DFT results

We ran PBEsol on PtPdSi₂ (platinum palladium silicide) (space group P2₁/m) (-1.5% uniaxial strain along [100], other dimensions held) and found that its average DOS within approximately ±0.2 eV of the Fermi level is 0.234 states/eV per atom, its E(ε) − E(0) is 3.476 meV per atom and its uniaxial normal stress (compression negative) is -4.569 GPa.
When Fe₂Pt₃MnNi₂ intermetallic (space group Pmm2) is calculated with SCAN (remark: not the ground state), the average DOS within approximately ±0.2 eV of the Fermi level is 0.499 states/eV per atom, the spin polarization around the Fermi energy is -37.64 % and the highest spin magnetic moment among all atomic sites is 3.855 μ_B.
We ran vdW-DF2 on Ru₃Si (ruthenium silicide) (space group Fm3̄m) (on the lattice of Fe3Si) and found that its average DOS within approximately ±0.2 eV of the Fermi level is 1.242 states/eV per atom and its mean Fermi speed is 2.515 10⁵ m/s.
When Be₂TiScSi₂ (beryllium titanium scandium silicide) (space group P3̄m1) (at 4 GPa) is calculated with PBEsol, the average DOS within approximately ±0.2 eV of the Fermi level is 0.357 states/eV per atom.
When L10 TiAl (-1% uniaxial strain along [100]) is calculated with PBEsol, the average DOS within approximately ±0.2 eV of the Fermi level is 0.898 states/eV per atom, the mean Fermi speed is 3.749 10⁵ m/s, the E(ε) − E(0) is 1.096 meV per atom and the uniaxial normal stress (compression negative) is -1.761 GPa.
When TiSnS₄ (titanium tin sulfide) (space group C2/m) is calculated with PBE (remark: doubtful), the average DOS within approximately ±0.2 eV of the Fermi level is 0.167 states/eV per atom.
We ran RPBE on TiMo₃N₄ (titanium molybdenum nitride) (space group P3̄m1) (+2% biaxial strain in the (0001) plane) and found that its average DOS within approximately ±0.2 eV of the Fermi level is 0.426 states/eV per atom.
When ordered Sn₀.₅Ge₀.₅Se₂ (space group Cmmm) is calculated with r²SCAN, the average DOS within approximately ±0.2 eV of the Fermi level is 0.346 states/eV per atom.
When body-centered cubic Ta is calculated with PBEsol, the average DOS within approximately ±0.2 eV of the Fermi level is 1.329 states/eV per atom and the mean Fermi speed is 6.071 10⁵ m/s.
We ran WC on HfWCSi (space group R3m) (+1.6% biaxial strain in the (0001) plane, other dimensions held) and found that its average DOS within approximately ±0.2 eV of the Fermi level is 0.267 states/eV per atom and its mean Fermi speed is 3.502 10⁵ m/s.
When Si2GeSn (space group P3m1) (-1.6% uniaxial strain along [11-20]) is calculated with PBEsol, the average DOS within approximately ±0.2 eV of the Fermi level is 0.077 states/eV per atom, the E(ε) − E(0) is 2.124 meV per atom and the uniaxial normal stress (compression negative) is -1.756 GPa.
We ran r²SCAN on a two-dimensional crystal of TaO₂ (tantalum oxide) and found that its average DOS within approximately ±0.2 eV of the Fermi level is 0.880 states/eV per atom.
When HgCl (space group Fm-3m) is calculated with LDA, the average DOS within approximately ±0.2 eV of the Fermi level is 0.576 states/eV per atom and the mean Fermi speed is 5.999 10⁵ m/s.
We ran PBE on AuCu3-type ScIn₃ (space group Pm3̄m) and found that its average DOS within approximately ±0.2 eV of the Fermi level is 0.492 states/eV per atom, its mean Fermi speed is 6.468 10⁵ m/s, its Voigt–Reuss–Hill shear modulus is 21.48 GPa, its aggregate Young's modulus Y (VRH) is 57.18 GPa, its single-crystal elastic constant C11 is 86.70 GPa and its single-crystal elastic constant C12 is 41.38 GPa.
We ran PBE on TiYAl₂O₆ (titanium yttrium aluminum oxide) (space group P3̄m1) (remark: doubtful: the average over energy may be far from the value at the Fermi level itself, and can even change the other way) and found that its average DOS within approximately ±0.2 eV of the Fermi level is 0.268 states/eV per atom.
We ran r²SCAN on Nb₂Cd₃As₄ (niobium cadmium arsenide) (space group P4̄3m) and found that its average DOS within approximately ±0.2 eV of the Fermi level is 0.667 states/eV per atom.
When TaWS₃Se (space group P3m1) is calculated with PBE+D3(BJ), the average DOS within approximately ±0.2 eV of the Fermi level is 0.428 states/eV per atom.
We ran PBE+D3(BJ) on Si₂CGe (space group P4̄m2) and found that its average DOS within approximately ±0.2 eV of the Fermi level is 0.203 states/eV per atom.
When Pt₃PdSi₄ (platinum palladium silicide) (space group Pm) (-1.5% uniaxial strain along [100]) is calculated with PBE, the average DOS within approximately ±0.2 eV of the Fermi level is 0.230 states/eV per atom.
We ran PBE on cubic double perovskite Sr₂CrReO₆ (remark: doubtful) and found that its average DOS within approximately ±0.2 eV of the Fermi level is 0.254 states/eV per atom, its spin polarization around the Fermi energy is -99.95 % and its highest spin magnetic moment among all atomic sites is 2.330 μ_B.
When NbSiC₂ (space group P6₃mc) is calculated with r²SCAN, the average DOS within approximately ±0.2 eV of the Fermi level is 0.418 states/eV per atom.
When SiC (space group P3m1) (at 2 GPa) is calculated with PBE, the average DOS within approximately ±0.2 eV of the Fermi level is 0.188 states/eV per atom.
We ran PBEsol on a two-dimensional crystal of WTe₂ (tungsten telluride) (+0.75% biaxial strain in its plane) and found that its average DOS within approximately ±0.2 eV of the Fermi level is 0.161 states/eV per atom, its E(ε) − E(0) is 1.561 meV per atom and its mean in-plane stress (σxx + σyy)/2 (negative in compression) is 1.021 N/m.
We ran rVV10 on ordered Sn₁.₅Si₀.₅C (space group P3m1) (+2.4% biaxial strain in the (0001) plane, other dimensions held) and found that its average DOS within approximately ±0.2 eV of the Fermi level is 0.311 states/eV per atom, its E(ε) − E(0) is 13.41 meV per atom and its average of the two in-plane principal stresses (tension taken as positive) is 4.237 GPa.
We ran LDA on AuTlS₂ (gold thallium sulfide) (space group P3m1) and found that its average DOS within approximately ±0.2 eV of the Fermi level is 0.372 states/eV per atom and its mean Fermi speed is 2.987 10⁵ m/s.
We ran PBE+D3(BJ) on Pb₂CGe (space group P3m1) and found that its average DOS within approximately ±0.2 eV of the Fermi level is 0.411 states/eV per atom and its mean Fermi speed is 3.967 10⁵ m/s.
We ran AM05 on Ba₂TiNbO₆ (barium titanium niobium oxide) (space group P4/mmm) (at 2.5 GPa) and found that its average DOS within approximately ±0.2 eV of the Fermi level is 0.194 states/eV per atom.
When Li2Cd2NAs (space group R3m) (at 5 GPa) is calculated with PBE, the average DOS within approximately ±0.2 eV of the Fermi level is 0.099 states/eV per atom.
We ran PBEsol on ordered Ge₀.₁₂₅Sn₀.₈₇₅ (space group P4̄3m) (+0.8% uniaxial strain along [110]) and found that its average DOS within approximately ±0.2 eV of the Fermi level is 0.078 states/eV per atom, its E(ε) − E(0) is 0.306 meV per atom and its uniaxial normal stress (compression negative) is 0.466 GPa.
When CoAgSi₂ (cobalt silver silicide) (space group Pmc2₁) (-3% biaxial strain in the (100) plane) is calculated with r²SCAN, the average DOS within approximately ±0.2 eV of the Fermi level is 0.329 states/eV per atom.
We ran optB88-vdW on Zr₃Ta₃C₄ (zirconium tantalum carbide) (space group P3m1) (remark: doubtful) and found that its average DOS within approximately ±0.2 eV of the Fermi level is 0.611 states/eV per atom.
When ZrTaCSi (space group R3m) is calculated with PW91, the average DOS within approximately ±0.2 eV of the Fermi level is 0.640 states/eV per atom and the mean Fermi speed is 4.013 10⁵ m/s.